| compound | system | method | remark | result |
|---|---|---|---|---|
| hydroxylated monoclinic HfO2(-111), with 2.3 terminal OH and 2.3 bridging OH per nm² | Cl atom (in Cl3Hf; bonded to Hf) of reacted HfCl4 (split into Cl3Hf (on Hf and O) and Cl (on Hf)), coverage 0.76 per nm² | r2SCAN+rVV10 | other products may be lower | d(Cl–Hf) 2.34 Å; vertical position with respect to the top non-H surface atom prior to adsorption 2.3 Å |
| α-cristobalite SiO2(101) with 4.9 single silanols per nm² | Cl atom (in Cl3H3HfO4Ta; bonded to Hf; accepting an H bond from O; one of 3 alike) of the adsorbed product of the step Ta-O-H* + HfCl4 → Ta-O-HfCl3* + HCl (earlier: TaCl5 binds at O-H and loses Cl as HCl, then H2O replaces the grafted group's Cl with OH, releasing HCl (four times)), coverage 0.61 per nm² | r2SCAN+rVV10 | the product may have lower forms | d(Cl–Hf) 2.38 Å; length of the hydrogen bond accepted from oxygen, measured between H and the acceptor 2.51 Å; vertical position with respect to the top non-H surface atom prior to adsorption 0.9 Å |